DFT results

With HSE, we obtain for Pt3IrSi4 (Pm, monoclinic) (remark: doubtful: it includes the strain energy of another functional's geometry) a formation energy of -0.86 eV per atom.
Calculations on GaBa (I4/mmm, tetragonal) with rVV10+SOC (remark: doubtful: it includes the strain energy of another functional's geometry) yield a formation energy of -0.40 eV per atom.
With BLYP, we obtain for Au3AgCa2Ge2S8 (P2, monoclinic) (remark: doubtful: it includes the strain energy of another functional's geometry) a formation energy of -0.71 eV per atom.
Calculations on a sheet of TaMoS4 (Pmma) (1 layer) with HSE06+D3(BJ) (remark: doubtful: it includes the strain energy of another functional's geometry) yield a formation energy of -1.01 eV per atom.
With PET-OMat-S (machine-learned potential), we obtain for Ni2Sc2Se7 (Fd-3m, cubic) a formation energy of -0.80 eV per atom.
Calculations on LaZn2GaGe (Imm2) with r2SCAN+SOC (remark: doubtful: it includes the strain energy of another functional's geometry) yield a formation energy of -0.53 eV per atom.
Calculations on GaZnAg (P3m1, trigonal) with r²SCAN yield a formation energy of 0.04 eV per atom.
Calculations on PtRaBr6 (R-3m, rhombohedral) with HSE yield a formation energy of -1.16 eV per atom.